Calculated properties

r2SCAN+rVV10 shifted to the HSE06 gap run on CuBiBaSe₃ (P2₁/m) finished: calculated onset above band gap = 0.63 eV, onset of direct absorption at 10 per μm = 2.80 eV, direct absorption at 589 nm = 0.72 per μm, efficiency of an ideal solar cell 0.5 μm thick by direct absorption = 15.7 %
r2SCAN+rVV10 run on TlGdSiSe4 (P21) finished: electrons per atom (filled shells, Si 3p) = 2.3, electrons per atom (filled shells, Se 4p) = 4.5, band centre from the valence band top (filled shells, Se 4p) = -1.94 eV